First-principles data

DFT (PBE) run on Si3C (C2/m) finished: density of states within about 0.4 eV of the Fermi level = 0.136 states/eV per atom